DFT results

single Sn dopant in HfO2 at a relative chemical potential Δμ(O) of −3 eV; HSE06; trap depth of the first electron: 0.812 eV; optical trap energy of the first electron: 2.05 eV; defect correlation energy U: -0.352 eV; binding energy (BE): 0.000 eV